Calculated properties

## Li2GeSe3 (Imm2)
PET-MAD-S 1.6 (machine-learned potential) results
lowest optical phonon at the zone centre (negative if imaginary): 50.67 cm⁻¹

## tetragonal intermetallic ZrRh$_{2}$Au (P4/mmm)
hybrid DFT (HSE06) results
lowest optical phonon at the zone centre (negative if imaginary): 120.1 cm⁻¹

## hexagonal delafossite ScCuO$_{2}$, pressurized to 2.5 GPa
DFT (r2SCAN) results
lowest optical phonon at the zone centre (negative if imaginary): 42.18 cm⁻¹
mean lattice thermal conductivity at 300 K: 24.47 W/(m K)
lattice thermal conductivity across the c axis at 300 K: 21.69 W/(m K)
lattice thermal conductivity along the c axis at 300 K: 30.04 W/(m K)
mean lattice thermal conductivity at 300 K with a single isotope of each element: 25.08 W/(m K)

## cubic aluminum monotelluride (Fm-3m), uniaxial strain ∥ [001]: -0.75%
DFT-LDA results
lowest optical phonon at the zone centre (negative if imaginary): 146.9 cm⁻¹

## LaPt2Ge2 (I4/mmm), on the lattice of LaFe2Ge2
DFT (r2SCAN) results
lowest optical phonon at the zone centre (negative if imaginary): 63.50 cm⁻¹

## orthorhombic strontium cadmium oxide (Sr$_{2}$Cd$_{3}$O$_{5}$) (Immm)
DFT (r2SCAN) results
lowest optical phonon at the zone centre (negative if imaginary): -153.2 cm⁻¹

## triclinic KCdSbBrCl$_{5}$ (P1)
DFT (PBEsol) results
lowest optical phonon at the zone centre (negative if imaginary): 29.03 cm⁻¹
mean electronic relative permittivity: 3.389
long-wavelength refractive index (mean over directions): 1.841

## tetragonal intermetallic Rh$_{3}$CuAl$_{4}$ (P4/mmm)
optPBE-vdW results
lowest optical phonon at the zone centre (negative if imaginary): 85.09 cm⁻¹